Calculated properties

- gaseous Ge(SH)2, name: bis(sulfanyl)germanium: PBE0-D3(BJ)//ωB97X-D3(BJ) (remark: not checked against measurements) vertical ionization energy 9.19 eV, adiabatic ionization energy 8.87 eV, vertical electron affinity 0.61 eV, adiabatic electron affinity 0.95 eV, anion vertical detachment energy 1.44 eV
- gaseous CoS2, name: cobalt disulfide: B2GP-PLYP-D3(BJ)//ωB97X-D3(BJ) (remark: not checked against measurements; a ground state's spin is unsure) vertical ionization energy 8.53 eV, adiabatic ionization energy (the cation is rearranged) 6.97 eV, vertical electron affinity 3.80 eV, adiabatic electron affinity 3.83 eV, anion vertical detachment energy 3.93 eV
- gaseous Si(CH2SiMe3)(OMe)3, name: trimethoxy(trimethylsilylmethyl)silane: PBE0-D3(BJ)//ωB97X-D3(BJ) (remark: not checked against measurements) vertical ionization energy 9.30 eV, adiabatic ionization energy (the cation is in loosely held pieces) 8.19 eV
- gaseous InMeF, name: fluoro(methyl)indium: B2GP-PLYP-D3(BJ)//ωB97X-D3(BJ) (remark: not checked against measurements) vertical ionization energy 8.18 eV, adiabatic ionization energy 7.18 eV, vertical electron affinity 1.56 eV, adiabatic electron affinity 1.89 eV, anion vertical detachment energy 2.05 eV
- gaseous VMe2, name: dimethylvanadium: CCSD(T)//ωB97X-D3(BJ) (remark: not checked against measurements; spin-contaminated) vertical ionization energy 7.54 eV
- gaseous InMe(nBu), name: butyl(methyl)indium: B2GP-PLYP-D3(BJ)//ωB97X-D3(BJ) (remark: not checked against measurements) vertical ionization energy 6.50 eV, adiabatic ionization energy 5.50 eV, vertical electron affinity 0.78 eV, adiabatic electron affinity 1.27 eV, anion vertical detachment energy 1.47 eV
- gaseous nPrNH2, name: propylamine: B2GP-PLYP-D3(BJ)//ωB97X-D3(BJ) vertical ionization energy 9.32 eV, adiabatic ionization energy 8.61 eV
- gaseous Ta(SH)5, name: pentakis(sulfanyl)tantalum: B2GP-PLYP-D3(BJ)//ωB97X-D3(BJ) (remark: not checked against measurements) vertical ionization energy 9.33 eV, adiabatic ionization energy 8.37 eV, vertical electron affinity 2.01 eV, adiabatic electron affinity 2.44 eV, anion vertical detachment energy 2.74 eV